Simulation summary

We ran r2SCAN+rVV10 on NbW3S3Se4Te in Cm (remark: doubtful: it includes the strain energy of another functional's geometry) and found that its energy of mixing from W4S3Se4Te and Nb4S3Se4Te in the Cm structure is 5.728 meV/atom.